First-principles data

formula  case  theory  remark  result
H–Si(111) (one Si–H bond per top-layer atom)  C atom (in C5H9O2; bonded to H, O and 2 C) of reacted acetylacetone (enol) (turned into C5H9O2 (with H from the slab, on Si)), surface coverage 0.87 nm⁻²  PBEsol ΔSCF on r2SCAN+rVV10 geometries  other products may be lower  C 1s XPS binding energy referred to the vacuum level of the surface before adsorption and calibrated to a single measured peak 291.04 eV
bare Ru(0001) slab  C atom (bonded to 3 H and Pt) of intact adsorbed Pt(MeCp)Me3, surface coverage 0.99 nm⁻²  RPBE ΔSCF on r2SCAN+rVV10 geometries  its lab check passed, but had no case like this; partly dissociated, with a bond stretched by over 18%; at best metastable, as a reacted form is lower; a charge-transfer final state, so the main line may lie higher  C 1s core-level binding energy (CLBE, Fermi-level reference, aligned to one measured peak) 283.83 eV
(2×1)-reconstructed Si$_{0.5}$Ge$_{0.5}$(100) with each dimer atom capped by a single H  C atom (in C2H2F3O2; bonded to 3 F and C) of reacted CF3COOH (turned into C2H2F3O2 (with H from the slab, on Si)), surface coverage 0.82 nm⁻²  r2SCAN ΔSCF on r2SCAN+rVV10 geometries  one random arrangement of the alloy; other products may be lower  C 1s XPS binding energy referred to the vacuum level of the surface before adsorption and calibrated to a single measured peak 297.05 eV
amorphous SiO$_2$ bearing 4.1 OH groups per square nanometer  C atom (in C4H8O; bonded to 2 H and 2 C; C-C 1.52 Å) of reacted butanal (inserted into a surface Si-O bond), surface coverage 0.69 nm⁻²  r2SCAN ΔSCF on r2SCAN+rVV10 geometries  its lab check passed, but had no case like this; one small patch, and a learned potential made the glass; the surface is metastable, as it has a lower form; other products may be lower  C 1s XPS binding energy referred to the vacuum level of the surface before adsorption and calibrated to a single measured peak 290.20 eV
hydroxylated α-Al2O3(0001), with 15.3 bridging OH per nm²  C atom (in C12H27HfO3; bonded to O and 3 C; one of 3 alike) of the adsorbed product of the step O-H* + Hf(OtBu)4 → O-Hf(OtBu)3* + tBuOH, coverage 0.73 per nm²  HSE06 ΔSCF on r2SCAN+rVV10 geometries  its lab check passed, but had no case like this; the product may have lower forms  C 1s XPS binding energy referred to the vacuum level of the surface before adsorption and calibrated to a single measured peak 290.57 eV
HfO$_2$(-111) (monoclinic, hydroxylated, 2.3 terminal OH nm⁻² + 2.3 bridging OH nm⁻²)  C atom (in C8H13HfO; bonded to 3 H and O) of the adsorbed product of the step O-H* + Hf(MeCp)2Me(OMe) → O-Hf(MeCp)Me(OMe)* + MeCpH, surface coverage 0.76 nm⁻²  HSE06 ΔSCF on r2SCAN+rVV10 geometries  its lab check passed, but had no case like this; the product may have lower forms  C 1s XPS binding energy referred to the vacuum level of the surface before adsorption and calibrated to a single measured peak 291.40 eV
(0001)-oriented β-Si$_3$N$_4$ with surface concentrations of 6.0 × 10¹⁴ NH$_2$/cm² and 6.0 × 10¹⁴ NH/cm²  C atom (in C5MoO5; bonded to O and Mo; C-O 1.15 Å, C-Mo 1.97 Å) of the adsorbed product of the step Mo(CO)6 → Mo(CO)5* + CO, surface coverage 0.67 nm⁻²  r2SCAN ΔSCF on r2SCAN+rVV10 geometries  its lab check passed, but had no case like this; the product may have lower forms  C 1s XPS binding energy referred to the vacuum level of the surface before adsorption and calibrated to a single measured peak 290.39 eV
bare Rh(111) slab  C atom (in C10H10Co2O4; bonded to O and Co, and to Rh of the surface) of reacted dicobalt hexacarbonyl tert-butylacetylene (split into C10H10Co2O4 (on Rh) and 2 × CO (on Rh)), surface coverage 1.01 nm⁻²  PBEsol ΔSCF on r2SCAN+rVV10 geometries  its lab check passed, but had no case like this; other products may be lower  C 1s core-level binding energy (CLBE, Fermi-level reference, aligned to one measured peak) 285.53 eV
gaseous tris(dimethylamino)(methyl)silane (SiMe(NMe2)3)  C atom (bonded to 3 H and N; one of 6 alike), molecule in vacuo  HSE06 ΔSCF on r2SCAN+rVV10 geometries  -  C 1s core ionization energy (vacuum-level reference, calibrated using one measured peak) 291.06 eV; ΔBE(C 1s) vs. gas-phase CH$_4$ (reference C bonded to 4 H) 0.22 eV
clean Si-Co-Si trilayer-terminated CoSi$_2$(111)  C atom (bonded to 3 C and Pt) of intact adsorbed Pt(MeCp)Me3, surface coverage 0.91 nm⁻²  r2SCAN ΔSCF on r2SCAN+rVV10 geometries  its lab check passed, but had no case like this  C 1s core-level binding energy (CLBE, Fermi-level reference, aligned to one measured peak) 285.09 eV
bare Mo(110)  C atom (bonded to 3 H and Si; one of 3 alike) of intact adsorbed SiMe3(OEt), coverage 0.89 per nm²  PBEsol ΔSCF on r2SCAN+rVV10 geometries  its lab check passed, but had no case like this; the hole is probably overscreened in this small cell; a charge-transfer final state, so the main line may lie higher  C 1s core-level binding energy (CLBE, Fermi-level reference, aligned to one measured peak) 285.33 eV
bare Co(0001) slab  C atom (bonded to H and 2 C, and to Co of the surface; C-C 1.43 to 1.44 Å, C-surface Co 2.39 Å) of intact adsorbed aniline, surface coverage 1.19 nm⁻²  r2SCAN ΔSCF on r2SCAN+rVV10 geometries  its lab check passed, but had no case like this  C 1s core-level binding energy (CLBE, Fermi-level reference, aligned to one measured peak) 284.76 eV